Calculated properties

At the MACE-MPA-0 (machine-learned potential) level, orthorhombic Ti4Ni3Pt3 (space group #38) (superlattice with 1/1 periodicity) shows a Voigt–Reuss–Hill shear modulus of 51.13 GPa, an E_Hill of 137.8 GPa, an ω_max(Γ) of the simulation cell of 236.3 1/cm, an isotropic Poisson ratio (VRH) of 0.347, a vL (polycrystal) of 4.477 km/s and a transverse wave speed cT in a polycrystalline solid of 2.166 km/s. According to DFT (r2SCAN), tetragonal HfZrSi2Se8 (space group #82) has a formation energy per atom of -0.79 eV per atom. According to DFT-PBEsol, Ti4CrWAl2Ga2 (space group P2/m) (2 + 2 superlattice) has a calculated bandgap energy of 0.00 eV. At the MS2 level, tetragonal Ir2Co2SiGe (space group #99) (superlattice with 1/1 periodicity) (remark: doubtful: the cells may be in different spin or electronic states, so their differences needn't come from the stated change) shows a net spin moment of 0.48 Bohr magnetons per atom. According to hybrid DFT (HSE06), tetragonal Sr2MgZnP2F2 (space group #115) (superlattice with 1/1 periodicity) has a crystallographic density Dx of 3.969 g/cm3, a mean nearest-neighbour distance of 2.508 Å, a lattice parameter a of 4.096 Å, a c-axis length of 9.099 Å, a mean Mg–neighbor distance (4 nearest neighbors) of 2.531 Å and a mean Zn–neighbor distance (4 nearest neighbors) of 2.531 Å. At the DFT-PBEsol level, tetragonal Lu2BiO2 (space group #139) shows a density of states N(E) averaged over approximately EF ± 0.4 eV of 0.112 states/eV per atom. At the BEEF-vdW level, orthorhombic MoIrCo2 (space group #40) shows a net spin moment of 0.30 Bohr magnetons per atom. According to DFT-PBEsol, tetragonal LaRuGe (space group #129) has a V/N of 21.4 Å^3/atom.